Computed values

## nitrogen outdiffusion at the titanium (0001) surface, θ_N = 1.9 nm⁻², IS: lowest subsurface minimum at depth ≤ 2.15 Å, FS: lowest on-surface minimum
BEEF-vdW + harmonic transition-state theory on rescaled rev-vdW-DF2 geometries and vibrations results
remark: the same calculation in rev-vdW-DF2 missed its lab check; magnetic, but relaxed without spin
lg(k/s⁻¹) at 200 °C: 2.0
lg(k/s⁻¹) at 300 °C: 3.9
lg(k/s⁻¹) at 400 °C: 5.3

## calcium and tantalum co-doped tetragonal-phase ZrO2 (P42/nmc), at 6.25% and 12.5% of cation sites, respectively, fully relaxed, single Zr26Ta4Ca2O64 SQS
HSE06 results
remark: the same calculation in r2SCAN+rVV10 missed its lab check; the tetragonal cell is distorted, and is tetragonal only on average; the cell is held, and may deform if free; linear only in small fields; functionals disagree widely
average clamped static dielectric constant: 31.2
minimum principal static dielectric constant (clamped, constant strain): 20.4
intermediate principal component of the static permittivity tensor (clamped): 33.9
ε_max^S (static, largest principal value): 39.2